DFT results

RPBE//rev-vdW-DF2 predicts that the carbon-depositing step CNH$_2$* → NH$_2$* + C* on the (321) face of molybdenum (remark: not checked against measurements) has an energy change of the surface reaction, each species adsorbed on its own of -1.16 eV.

r²SCAN+rVV10 gives the reaction Hf(NMe2)4 → C8H23HfN4* + H* (by C-H scission; Hf(NMe2)4 = tetrakis(dimethylamido)hafnium) at a full inhibitor layer of butyl(dimethylamino)dimethylsilane (bound by SiMe2(nBu)(NMe2) → SiC8H20N* + ½ H2; 1.3 per nm²), less one molecule per cell, on bare (111) face of copper (1.48 nm² cell) (remark: not checked against measurements; no path to this product was searched) a ΔE$_{rxn}$ (separated reactants → adsorbed products) of -1.17 eV.

rev-vdW-DF2//r²SCAN+rVV10 predicts that the reaction SiH2CH3* + H* → SiH2* + CH4(g) (elimination from an adsorbed fragment; the group's CH3 leaves with the other site's H) at neighbouring atoms of two dimers in one row (Si-SiH2CH3 and Si-H) on H/Si(001)-(2×1), H-covered everywhere but the reaction site (2.36 nm² cell) (remark: not checked against measurements; the path's product lies well above the lowest) has a reaction energy with products at infinite separation of 2.38 eV, a reaction energy ΔE before by-product desorption, products adsorbed of 2.24 eV and a product desorption energy of 0.13 eV.

RPBE//rev-vdW-DF2 gives SiBr$_3$Cl* → SiBr$_3$* + Cl* on the Si-terminated NbSi$_2$(10$\bar{1}$2) surface (remark: not checked against measurements) an energy change of the surface reaction, each species adsorbed on its own of -0.83 eV.

rev-vdW-DF2//r²SCAN+rVV10 gives the reaction O-H* + InMe3 → O-InMe2* + CH4 (InMe3 = trimethylindium) on amorphous SiO$_2$ with 4.1 OH/nm² (1.45 nm² cell) (remark: not checked against measurements; one patch of a glass that a learned potential made; the slab has a lower form) a ΔE$_{rxn}$ (separated reactants → adsorbed products) of -1.94 eV, a reaction energy to the fully separated products, referenced to the separated reactants of -1.82 eV and a by-product desorption energy of 0.12 eV.

rev-vdW-DF2 predicts that the decomposition of adsorbed cyclo[CH(SiH$_3$)CHCHCHCH] to surface-bound cyclopentadienyl and SiH$_3$ on the silicon-terminated (021) face of C49-TiSi$_2$ (lattice constants a < c < b) (remark: not checked against measurements) has an energy change of the surface reaction, each species adsorbed on its own of 0.06 eV.

optB88-vdW//r²SCAN+rVV10 gives the reaction RuCpEt(CO)2 → Ru(C5H5)(CO)2* + Et* (RuCpEt(CO)2 = dicarbonyl(cyclopentadienyl)(ethyl)ruthenium) on OH-covered Cu$_2$O(100) (5.6 bridging OH per nm²), a model for native Cu oxide (1.43 nm² cell) (remark: not checked against measurements; the path runs on past a lower product) a ΔE$_{rxn}$ (separated reactants → adsorbed products) of 0.41 eV.

RPBE//rev-vdW-DF2 predicts that the reaction Al(C2H5)I2* → AlI2* + C2H5* on Al/Sc-terminated Al3Sc(111) (remark: this method puts whole depositions too far uphill) has an energy change of the surface reaction, each species adsorbed on its own of 0.56 eV.

optB88-vdW//rev-vdW-DF2 predicts that AlBrI$_2$* → AlI$_2$* + Br* on the Al-terminated Al$_3$Ti(110) surface (remark: this method puts whole depositions too far uphill) has an energy change of the surface reaction, each species adsorbed on its own of 0.04 eV.

rev-vdW-DF2 gives the elementary step Al(C₂H₅)₃I* + TiI₃* → Al(C₂H₅)₂I* + Ti(C₂H₅)I₃* on the Al-terminated (110) surface of γ-TiAl (remark: this method puts whole depositions too far uphill) an energy change of the surface reaction, each species adsorbed on its own of -0.53 eV.

RPBE//rev-vdW-DF2 predicts that the reaction Ir(C2H4)2(Cp)* + O* → Ir(cyclo[CCHCHCHCH])(C2H4)2* + OH* on Ir(211) (remark: this method puts whole depositions too far uphill) has an energy change of the surface reaction, each species adsorbed on its own of -1.84 eV.

optB88-vdW//rev-vdW-DF2 predicts that the reaction RhH(PF3)3* → RhH(PF3)2* + PF3* on Rh(111) (remark: this method puts whole depositions too far uphill; a bond is so stretched that an adsorbate may be little more than its pieces; a ligand is bound by another atom than usual) has an energy change of the surface reaction, each species adsorbed on its own of -0.60 eV.

RPBE//rev-vdW-DF2 gives the transfer of one hydrogen atom from adsorbed Mo(NH$_3$)(PF$_3$) to the Mo/N-terminated β-Mo$_2$N(001) surface to leave adsorbed Mo(NH$_2$)(PF$_3$) (remark: this method puts whole depositions too far uphill) an energy change of the surface reaction, each species adsorbed on its own of -0.55 eV.

r²SCAN+rVV10//rev-vdW-DF2 gives CH$_3$NH$_2$* dissociation to CH$_3$* and NH$_2$* on the silicon-terminated hexagonal MoSi$_2$(10$\bar{1}$1) surface (remark: not checked against measurements) an energy change of the surface reaction, each species adsorbed on its own of -1.21 eV.

r²SCAN on r²SCAN+rVV10 geometries gives the reaction Si-CH3 + NH3 → Si-NH2 + CH4 of one molecule with one Si-CH3 bond in porous organosilicate glass (SiCOH) with two methyl groups to three Si (modelled as Si27C18O45H54) (at one 1.84 Å bond picked as typical, with the attacked Si bonded to 3 O and 1 C, and the leaving C to 3 H and 1 Si at angles of 109°, 111° and 112° to the bond) (remark: the same calculation in r2SCAN+rVV10 missed its lab check on reaction energies; the glass is a bond-switching model) a net reaction energy (zero at infinitely separated molecule and glass, byproduct evolved as free gas, exothermic negative) of -0.69 eV.

r²SCAN on r²SCAN+rVV10 geometries predicts that the reaction Si-H + CH3OH → Si-OCH3 + H2 of one molecule with one Si-H bond in amorphous hydrogenated silicon nitride (SiN:H) with 20 atomic percent hydrogen (simulation cell Si$_{44}$N$_{62}$H$_{26}$) (at one 1.48 Å bond picked for a low transition state, with the attacked Si bonded to 1 H and 3 N, and the leaving H to 1 Si) (remark: the same calculation in r2SCAN+rVV10 missed its lab check on reaction energies; the glass is a bond-switching model) has a net reaction energy (zero at infinitely separated molecule and glass, byproduct evolved as free gas, exothermic negative) of -1.16 eV.

r²SCAN+rVV10//rev-vdW-DF2 predicts that the reaction CH3CH2CH2C* → CH3CH2CHC* + H* on Si-terminated TiSi(210) (axes b < c < a) (remark: not checked against measurements) has an energy change of the surface reaction, each species adsorbed on its own of 0.33 eV.

r²SCAN+rVV10//rev-vdW-DF2 gives the reaction Ti(CH3CH(CH3)O)N* → Ti(CH3CH(CH3)O)* + N* on N/Ti-terminated TiN(100) (remark: this method puts whole depositions too far uphill) an energy change of the surface reaction, each species adsorbed on its own of 3.03 eV.

optB88-vdW//rev-vdW-DF2 predicts that the reaction SiIOC(CH3)(CHC(CH3)(O))* → acac* + SiI* on Si-terminated CoSi2(111) (acac: acetylacetonate) (remark: not checked against measurements) has an energy change of the surface reaction, each species adsorbed on its own of 0.45 eV.

rev-vdW-DF2 predicts that the dissociation of adsorbed CH$_3$NHCHCH$_2$ into adsorbed CH$_3$NHCCH$_2$ and H on Ru(0001) (remark: not checked against measurements) has an energy change of the surface reaction, each species adsorbed on its own of -0.31 eV.

r²SCAN+rVV10//rev-vdW-DF2 gives the reaction Ir(CH2CHCH2)2(CH2CHCH)* → Ir(CH2CHCH2)2* + CH2CHCH* on Si-terminated IrSi(011) (axes b < a < c) (remark: this method puts whole depositions too far uphill) an energy change of the surface reaction, each species adsorbed on its own of -0.76 eV.

rev-vdW-DF2 predicts that Al(C$_2$H$_5$)$_3$I* → Al(C$_2$H$_5$)$_3$* + I* on the Al-terminated θ-CuAl$_2$(001) surface (remark: this method puts whole depositions too far uphill) has an energy change of the surface reaction, each species adsorbed on its own of -0.14 eV.

rev-vdW-DF2//r²SCAN+rVV10 predicts that the reaction O-H* + Hf(OtBu)4 → O-Hf(OtBu)3* + tBuOH (Hf(OtBu)4 = tetrakis(tert-butoxo)hafnium) at a full inhibitor layer of acetylacetone (enol) (bound by Hacac + OH* → C5H7O2* + H2O; 3.3 per nm²), less one molecule per cell, on amorphous HfO2 with 6.7 OH per nm² (1.19 nm² cell) (remark: not checked against measurements; a surface atom is drawn up, over an unknown barrier; one patch of a glass that a learned potential made) has a ΔE$_{rxn}$ (separated reactants → adsorbed products) of 0.93 eV and a reaction energy to the fully separated products, referenced to the separated reactants of 1.15 eV.

RPBE//rev-vdW-DF2 predicts that the elementary step Rh(CH$_2$CHCH$_2$)(CO)$_2$* → Rh(CH$_2$CCH$_2$)(CO)$_2$* + H* on the Si-terminated (011) surface of MnP-type RhSi (axes b < a < c) (remark: this method puts whole depositions too far uphill) has an energy change of the surface reaction, each species adsorbed on its own of -0.14 eV.